α-cristobalite SiO2(101) with a single-silanol density of 4.9 nm⁻², band of the O-H stretch of OH bonded to Si (one mode per cell) at the reacting site after the step O-H* + MoCl5 → O-MoCl4* + HCl, slab model with a cell area of 1.6 nm² by r²SCAN+rVV10 (remark: such values missed their lab check in r2SCAN+rVV10; the product may have lower forms) → wave number (harmonic) 3815 1/cm, anharmonicity-corrected wavenumber (Morse model) 3629 1/cm, harmonic wavenumber after deuteration (H → D) 2778 1/cm
amorphous Si3N4 with 4.3 NH2 and 4.3 NH per nm², band of the antisymmetric Si-N stretch of N bonded to three Si (mixed with the skeletal bend at Si bonded to four N and Si; one mode per cell) at the reacting site after the step N-H* + SiMe3(NMe2) → N-SiMe3* + HNMe2, 1.2 nm² cell by DFT (PBEsol) (remark: such values missed their lab check in r2SCAN+rVV10; one small patch, and a learned potential made the glass; the product may have lower forms) → wave number (harmonic) 1061 1/cm